DFT results

According to r2SCAN, Be_Ir in rutile-type iridium(IV) oxide (1 in every 8 substituted) has a density of states within about 0.4 eV of the Fermi level of 0.430 states/eV per atom.
According to EV93, the (101) surface of BaZnSe2 (P42/m) (12.8 Å film) has an electron affinity of 2.81 eV.